First-principles data

## orthorhombic BaNi2As4 (space group Immm)
r²SCAN results
Ni–As nearest-neighbor distance: 2.27 angstrom
Ba–As nearest-neighbor distance: 3.50 angstrom

## Au2Sn2Bi (space group P4/mbm)
r²SCAN results
nearest-neighbour spacing d(Au–Au): 2.92 angstrom
Au–Sn nearest-neighbor distance: 2.97 angstrom
Au–Bi nearest-neighbor distance: 3.10 angstrom

## monoclinic C14H15NO5S (space group Cc)
r²SCAN+rVV10 results
H–N nearest-neighbor distance: 1.01 angstrom
C–H nearest-neighbor distance: 1.08 angstrom
C–O nearest-neighbor distance: 1.23 angstrom
nearest-neighbour spacing d(C–C): 1.37 angstrom
O–S nearest-neighbor distance: 1.43 angstrom

## hexagonal Zr6Ga2Al (space group P-62m)
r²SCAN results
Zr–Al nearest-neighbor distance: 2.78 angstrom
Zr–Ga nearest-neighbor distance: 2.81 angstrom